DFT results

Compound & Symmetry & Method & Shear modulus [GPa] & Young's modulus [GPa] & lab value \\
\hline
RbLiSn2 & C2/c, monoclinic & r²SCAN+rVV10 & 7 & 18 & - \\
Lu3Ga5O12 & Ia-3d & r2SCAN & 92 & 237 & - \\
TiNb2B4 & Immm, orthorhombic & r2SCAN & 226 & 530 & - \\
CaCoSi2 & Cmcm, orthorhombic & r2SCAN & 76 & 182 & - \\
NiPtBi2 & P-3m1, trigonal & r²SCAN+rVV10 & 38 & 102 & - \\
layered perovskite strontium pyroniobate & Cmc2_1, orthorhombic & r2SCAN & 61 & 155 & - \\
Cs2Ba2Te3 & I2_13, cubic & r²SCAN+rVV10 & 15 & 37 & - \\
Nb4AlC3 MAX phase & - & r2SCAN & 154 & 376 & shear modulus = 127 GPa (413 MAX phase), Young's modulus = 306 GPa (413 MAX phase) \\